DFT results

Crystal  Symmetry  Theory  Result
CaMgB12  P4/mmm  DFT-r2SCAN  Bader volume averaged over Ca sites 13.1 Å³; Bader volume averaged over Mg sites 6.9 Å³; Bader volume averaged over B sites 10.0 Å³
Sr$_{2}$CuAu$_{3}$Al$_{4}$  P$\bar{4}$m2  DFT-r2SCAN  Bader volume averaged over Sr sites 18.6 Å³; Bader volume averaged over Cu sites 21.6 Å³; Bader volume averaged over Au sites 35.2 Å³; Bader volume averaged over Al sites 10.8 Å³
C$_{7}$H$_{9}$N$_{3}$S  P2$_{1}$/c  r2SCAN+rVV10  Bader volume averaged over C sites 10.3 Å³; Bader volume averaged over H sites 5.3 Å³; Bader volume averaged over N sites 13.3 Å³; Bader volume averaged over S sites 33.0 Å³
NaTl$_{2}$SbO$_{6}$  R3  DFT-r2SCAN  Bader volume averaged over Na sites 7.7 Å³; Bader volume averaged over Tl sites 16.7 Å³; Bader volume averaged over Sb sites 9.2 Å³; Bader volume averaged over O sites 13.9 Å³
ScCoRh$_{2}$C  P4/mmm  DFT-r2SCAN  Bader volume averaged over Sc sites 9.9 Å³; Bader volume averaged over Co sites 12.0 Å³; Bader volume averaged over Rh sites 16.9 Å³; Bader volume averaged over C sites 7.7 Å³
BaS$_{3}$  P$\bar{4}$2$_{1}$m  r2SCAN+rVV10  Bader volume averaged over Ba sites 25.2 Å³; Bader volume averaged over S sites 24.3 Å³
Fe$_{10}$OF$_{19}$  Amm2  r2SCAN+U  Bader volume averaged over Fe sites 9.6 Å³; Bader volume averaged over O sites 14.0 Å³; Bader volume averaged over F sites 13.4 Å³
Ca$_{4}$Ag$_{2}$ZnIn  R$\bar{3}$m  DFT-r2SCAN  Bader volume averaged over Ca sites 15.3 Å³; Bader volume averaged over Ag sites 35.5 Å³; Bader volume averaged over Zn sites 33.6 Å³; Bader volume averaged over In sites 40.0 Å³
BaZn2Al2  I4/mmm  DFT-r2SCAN  Bader volume averaged over Ba sites 26.2 Å³; Bader volume averaged over Zn sites 24.3 Å³; Bader volume averaged over Al sites 18.1 Å³
ThHfCo$_{2}$H$_{6}$  R$\bar{3}$m  DFT-r2SCAN  Bader volume averaged over Th sites 19.7 Å³; Bader volume averaged over Hf sites 12.4 Å³; Bader volume averaged over Co sites 14.1 Å³; Bader volume averaged over H sites 5.3 Å³
Na$_{6}$TiBr$_{8}$  R$\bar{3}$m  r2SCAN+U+rVV10  Bader volume averaged over Na sites 9.4 Å³; Bader volume averaged over Ti sites 13.1 Å³; Bader volume averaged over Br sites 41.0 Å³
Hf$_{2}$ZrIrAu$_{2}$Al$_{3}$  Amm2  DFT-r2SCAN  Bader volume averaged over Hf sites 14.2 Å³; Bader volume averaged over Zr sites 14.2 Å³; Bader volume averaged over Ir sites 34.4 Å³; Bader volume averaged over Au sites 30.4 Å³; Bader volume averaged over Al sites 7.7 Å³
RbAcCoO$_{4}$  P2$_{1}$/m  r2SCAN+U  Bader volume averaged over Rb sites 28.0 Å³; Bader volume averaged over Co sites 9.1 Å³; Bader volume averaged over Ac sites 22.1 Å³; Bader volume averaged over O sites 17.8 Å³
ScRhAuZn  F$\bar{4}$3m  DFT-r2SCAN  Bader volume averaged over Sc sites 9.7 Å³; Bader volume averaged over Rh sites 19.9 Å³; Bader volume averaged over Au sites 21.9 Å³; Bader volume averaged over Zn sites 12.5 Å³
CoSb2S2O4F12  P-1  r2SCAN+U+rVV10  Bader volume averaged over Co sites 9.1 Å³; Bader volume averaged over Sb sites 8.2 Å³; Bader volume averaged over S sites 13.2 Å³; Bader volume averaged over O sites 17.1 Å³; Bader volume averaged over F sites 15.2 Å³
AgGaSeS  Cc  DFT-r2SCAN  Bader volume averaged over Ag sites 22.5 Å³; Bader volume averaged over Ga sites 13.6 Å³; Bader volume averaged over Se sites 30.1 Å³; Bader volume averaged over S sites 26.2 Å³
MgPdSn$_{2}$  P2$_{1}$/m  DFT-r2SCAN  Bader volume averaged over Mg sites 7.9 Å³; Bader volume averaged over Pd sites 25.5 Å³; Bader volume averaged over Sn sites 26.4 Å³
C$_{4}$H$_{7}$N$_{8}$NaO$_{3}$  P$\bar{1}$  r2SCAN+rVV10  Bader volume averaged over Na sites 8.4 Å³; Bader volume averaged over C sites 7.3 Å³; Bader volume averaged over O sites 18.8 Å³; Bader volume averaged over N sites 13.2 Å³; Bader volume averaged over H sites 2.2 Å³
NaMoCl6  P42/m  r2SCAN+U+rVV10  Bader volume averaged over Na sites 9.4 Å³; Bader volume averaged over Mo sites 11.2 Å³; Bader volume averaged over Cl sites 29.9 Å³
In$_{2}$Sn  Fm$\bar{3}$m  DFT-r2SCAN  Bader volume averaged over In sites 30.4 Å³; Bader volume averaged over Sn sites 31.7 Å³
Y$_{2}$Ni$_{8}$P  Amm2  DFT-r2SCAN  Bader volume averaged over Y sites 14.0 Å³; Bader volume averaged over Ni sites 13.2 Å³; Bader volume averaged over P sites 15.7 Å³
Sc$_{3}$FeIn$_{3}$Ge$_{2}$  P$\bar{6}$2m  DFT-r2SCAN  Bader volume averaged over Sc sites 12.5 Å³; Bader volume averaged over Fe sites 17.7 Å³; Bader volume averaged over In sites 22.3 Å³; Bader volume averaged over Ge sites 27.3 Å³
YFePoO6  P-31c  r2SCAN+U  Bader volume averaged over Y sites 13.0 Å³; Bader volume averaged over Fe sites 7.6 Å³; Bader volume averaged over Po sites 11.6 Å³; Bader volume averaged over O sites 14.3 Å³
Cs$_{3}$FeSe$_{3}$  Cmce  r2SCAN+rVV10  Bader volume averaged over Cs sites 39.4 Å³; Bader volume averaged over Fe sites 12.8 Å³; Bader volume averaged over Se sites 41.8 Å³
Nb$_{4}$Rh$_{5}$Ga  Pmmm  DFT-r2SCAN  Bader volume averaged over Nb sites 13.4 Å³; Bader volume averaged over Rh sites 17.4 Å³; Bader volume averaged over Ga sites 12.7 Å³
CuTi$_{2}$Te$_{4}$  Fd$\bar{3}$m  r2SCAN+rVV10  Bader volume averaged over Cu sites 16.3 Å³; Bader volume averaged over Ti sites 11.5 Å³; Bader volume averaged over Te sites 35.3 Å³
Sr$_{2}$ZnGa$_{5}$  Cmcm  DFT-r2SCAN  Bader volume averaged over Sr sites 19.7 Å³; Bader volume averaged over Zn sites 25.1 Å³; Bader volume averaged over Ga sites 23.4 Å³
Cu$_{5}$ZnGe  Cmmm  DFT-r2SCAN  Bader volume averaged over Cu sites 12.6 Å³; Bader volume averaged over Zn sites 13.0 Å³; Bader volume averaged over Ge sites 16.4 Å³
Mn5V4O12  C2/c  r2SCAN+U  Bader volume averaged over Mn sites 10.4 Å³; Bader volume averaged over V sites 7.9 Å³; Bader volume averaged over O sites 12.5 Å³
spinel MnRh$_{2}$O$_{4}$  -  r2SCAN+U  Bader volume averaged over Mn sites 12.5 Å³; Bader volume averaged over Rh sites 11.8 Å³; Bader volume averaged over O sites 11.1 Å³
Sn$_{2}$(SO$_{4}$)$_{3}$  P$\bar{1}$  DFT-r2SCAN  Bader volume averaged over Sn sites 16.0 Å³; Bader volume averaged over S sites 3.5 Å³; Bader volume averaged over O sites 15.3 Å³
PbBi2Nb2O9  I4/mmm  DFT-r2SCAN  Bader volume averaged over Pb sites 18.5 Å³; Bader volume averaged over Bi sites 18.9 Å³; Bader volume averaged over Nb sites 8.8 Å³; Bader volume averaged over O sites 12.8 Å³